Simulation summary

A neutral P vacancy in SrMoNiP2 [I-4m2] (25-atom cell, from the pure elements) was studied in r2SCAN+rVV10+SOC (remark: doubtful: it includes the strain energy of another functional's geometry), where its E_form equals 4.03 eV.

Within r²SCAN, a neutral missing K atom in potassium copper hydride KCuH2 [I-42d, #122] (supercell of 32 atoms) is found to have an average nearest-neighbor outward relaxation at the defect site of 0.032 Å and a largest displacement of a host atom of 0.510 Å.

The (101) surface plane of V-Pt-Au compound V4Pt5Au [P4/mmm, #123] (film 10.7 angstroms in thickness) was studied in PBEsol, where its electronic density of states near the Fermi level (within about 0.2 eV) equals 0.964 states/eV per atom, its spin polarization near EF equals 5.25 % and its largest local magnetic moment (spin contribution) equals 0.933 μ_B.

Experimentally, Ba (phase not stated) has a band gap of 0 eV (metallic, no gap). Within HSE03, hcp barium [P6_3/mmc, #194] is found to have a computed bandgap of 0.00 eV.

An Ag-on-Cu substitution (site 1 of 2) in Sr-Cu compound SrCu3 [R-3m, #166] (8.33% Ag doping) was studied in PBEsol+D3, where its electronic density of states near the Fermi level (within about 0.4 eV) equals 0.401 states/eV per atom.

The (010) surface plane of calcium manganese phosphide Ca5MnP4 [Cm, #8] (film 4.0 angstroms in thickness) was studied in HSE06 (remark: not the ground state), where its ionization potential equals 3.71 eV.

Within r²SCAN, the (100) surface of YPt2GaSi [P4/nmm] (8.3 Å film) is found to have a surface formation energy of 1.38 J/m2.

Rb substituting for Ba in BaPtAuAs2 [Cmme] (1 in 6) was studied in PBEsol, where its substitution energy equals 2.27 eV.

Within HSE06, a neutral missing O atom (site 1 of 4) in strontium scandium titanium oxide SrSc2TiO6 [Pmn2_1, #31] (supercell of 40 atoms) is found to have a computed maximum gap around the Fermi energy of 3.259 eV and a computed E_LUMO − E_HOMO of 1.407 eV.

A neutral Pt-on-S antisite (site 2 of 8) in PtTiNb2S8 [P3m1] (36-atom cell) was studied in HSE06+D3(BJ), where its electronic density of states near the Fermi level (within about 0.4 eV) equals 0.322 states/eV per atom.

Within AM05, neutral antisite Pd on the In sublattice in Pd-Cu-In compound PdCu4In [F-43m, #216] (24-atom supercell, referenced to the pure elements) (remark: doubtful: it includes the strain energy of another functional's geometry) is found to have an E_form of 0.46 eV.

A neutral Ag vacancy in Pd6Au2Ag [C2/m] (36-atom cell) was studied in r²SCAN, where its average nearest-neighbor outward relaxation at the defect site equals -0.051 Å and its largest displacement of a host atom equals 0.077 Å.